Formula & Method & Remark & Minimum thermal conductivity κ_min at 300 K from the Cahill model [W/m-K] & Cahill–Pohl κ_min in the high-temperature limit [W/m-K] & Longitudinal sound velocity [km/s] & vT [km/s] \\
\hline
glassy Ge–Sb–Te–Se (5 at.% Ge, 17 at.% Sb, 32 at.% Te and 46 at.% Se) & r2SCAN+rVV10 & a learned potential made the glass; its conductivities tend to be high & 0.24 & 0.24 & 2.14 & 1.13 \\
glassy Al–Y–O (25 at.% Al, 15 at.% Y and 60 at.% O) & r2SCAN+rVV10 & a learned potential made the glass & 1.2 & 1.4 & 6.58 & 3.42 \\